1. La4N2Se2S (C2/m): DFT-r2SCAN electron density of states mass 1.9 m_e, effective density of conduction states at 300 K 6.5e+19 per cm³, distance to the next conduction band 1.11 eV, hole mass 0.79 m_e, hole density of states mass 0.95 m_e, effective density of valence states at 300 K 2.3e+19 per cm³
2. TaNbO5 (Pnma): DFT-r2SCAN electron density of states mass 1.2 m_e, effective density of conduction states at 300 K 3.2e+19 per cm³, distance to the next conduction band 0.01 eV, hole mass 3.1 m_e, hole density of states mass 6.7 m_e, effective density of valence states at 300 K 4.3e+20 per cm³
3. Sr(SCN)2 (strontium thiocyanate) (C2/c): DFT-r2SCAN electron density of states mass 5.8 m_e, effective density of conduction states at 300 K 3.5e+20 per cm³, distance to the next conduction band 0.00 eV, hole mass 2.1 m_e, hole density of states mass 4.8 m_e, effective density of valence states at 300 K 2.6e+20 per cm³
4. LaSF (lanthanum fluorosulfide) (Pnma): DFT-r2SCAN electron density of states mass 2.7 m_e, effective density of conduction states at 300 K 1.1e+20 per cm³, distance to the next conduction band 0.04 eV, hole mass 1.6 m_e, hole density of states mass 2.5 m_e, effective density of valence states at 300 K 1e+20 per cm³